We ran r2SCAN+rVV10 on the reaction [C6H3N3]H* + RuO4 → [C6H3N3]ORuO2(OH)* at a full inhibitor layer of benzotriazole (bound by benzotriazole + NH2* → C6H4N3* + NH3; 3.4 per nm²) on amorphous Si3N4 with 4.3 NH2 and 4.3 NH per nm² (1.16 nm² cell) (remark: one patch of a glass that a learned potential made; the slab has a lower form) and found that its Bader charge on the reacting C atom in the transition state is 0.11 e and its Bader charge on the reacting H atom in the transition state is 0.23 e.
When the gas-phase dissociative ionization e⁻ + Si(OMe)3(OAc) → Si(OMe)2(OAc)⁺ + OCH3 + 2 e⁻ is calculated with B2GP-PLYP-D3(BJ)//ωB97X-D3(BJ) (remark: not checked against measurements), the reaction threshold energy from thermochemistry at 0 K is 10.53 eV.
When scission of surface-bound CH2NH2 into surface-bound CH2 and NH2 on Mo(111) is calculated with optB88-vdW//rev-vdW-DF2 (remark: the same calculation in rev-vdW-DF2 missed its lab check), the Ea from the adsorbed reactant is 0.81 eV.
We ran PW6B95-D3(BJ)//ωB97X-D3(BJ) on an intermediate formed when Rh(CH2CHCH2)3 undergoes gas-phase ligand exchange with AlCl3 to yield Rh(CH2CHCH2)2Cl and Al(CH2CHCH2)Cl2 (singlet, both breaking and forming bonds present) (remark: not checked against measurements) and found that its 298 K enthalpy referenced to the isolated reactants is -100.9 kJ mol⁻¹.
When the etch step *Al + *OH + HF(g) + H2O(g) → *Al-F + H2O(g) + H2O(g) (HF turning OH into H2O, with H2O as the proton's relay) on (0001) surface of AlN with 3/4 of the first-layer aluminum atoms bonded to OH and 1/4 to H2O (supercell cross-section 1.00 nm²) is calculated with r2SCAN+rVV10 (remark: one edge is a state of the slab's back; the polar slab has an unscreened field; the surface is metastable, as it has a lower form), the slab valence band maximum (VBM) including surface states, relative to vacuum, before reaction is -6.93 eV and the energy of the lowest unoccupied state of the initial slab, referenced to vacuum is -3.46 eV.
When the Σ43 (335)[1-10] symmetric tilt grain boundary in diamond-cubic Si is calculated with r²SCAN (remark: not checked against measurements; may depend on the cell's size), the W_sep referenced to bulk-cut surfaces after relaxation is 2.72 J/m².
When the reaction AlHI2* → AlI2* + H* on Al-terminated θ-CuAl2(001) is calculated with harmonic transition-state theory on RPBE//rev-vdW-DF2, the log₁₀ of the forward rate constant kf (s⁻¹) at 200 °C is 8.8, the log₁₀ of the forward rate constant kf (s⁻¹) at 300 °C is 9.5, the log₁₀ of the forward rate constant kf (s⁻¹) at 400 °C is 10.0, the log10 of the backward rate constant in site⁻¹ s⁻¹ at 300 °C and unit coverages is 9.4 and the log10 of the reactive sticking probability at 300 °C is 0.0.
When an intermediate of the gas-phase reaction CoCp(CO)2 + Si(CH3)(OSiH3)3 → Co(CH3)(CO)2 + Si(OSiH3)3(cyclo[CHCHCHCHCH]) (singlet, whose only reacting bonds are the old Co-C and the new Co-C; second reactant: a molecular model of a methyl; surface modeled: a low-k organosilicate) is calculated with ωB97M-V//ωB97X-D3(BJ) (remark: not checked against measurements), the 298 K enthalpy referenced to the isolated reactants is 192.2 kJ mol⁻¹.